Computed values

Formula, Space group, System, Method, Remark, m_e* [m₀]
rhombohedral In2Al3As5, R3m, -, DFT-LDA, -, 0.05
rhombohedral SnSi6C7, R3m, +1% biaxial strain parallel to (0001), GFN1-xTB (tight binding), -, 0.73
tetragonal SrPbZr2O6, I-42m, "+3% (001) biaxial strain, out-of-plane dimension fixed", GGA-PBEsol, doubtful, 0.49
Cd3HgS4, P3m1, -2% uniaxial strain along [11-20], r²SCAN, -, 0.11
monoclinic Hf3S4Se2, Cm, +1% biaxial strain parallel to (010), GGA-PBE, doubtful, 0.52
orthorhombic Cd3HgS2Se2, Pmm2, -1.5% biaxial strain parallel to (100), PBE+D3(BJ), -, 0.05
cubic InF3, Pm-3m, -3.6% biaxial strain parallel to (001), DFT-LDA, -, 0.43
tetragonal ScBa2TaO6, P4/mmm, "P4/mmm-ordered, unlike-pair fraction 67%", r²SCAN, -, 0.63
tetragonal CsPbFBr2, P4/mmm, uniaxial [110] strain of -2.25%, GLLB-SC, -, 0.26
HfSnSi2O8, P3, at 4 GPa, optB88-vdW, -, 1.13
rhombohedral GeBiSbTe4, R-3m, -, rVV10, -, 0.13
monoclinic Lu2Si2O7, P2_1/m, -, r²SCAN, -, 0.44